First-principles data

Crystal, Symmetry, Theory, Remark, Mixing energy relative to Cu2CrS4 and Co2CrS4 in the P-42m structure [meV atom⁻¹]
orthorhombic CoCrCuS4, #16, hybrid DFT (HSE06), doubtful: it includes the strain energy of another functional's geometry, -34.33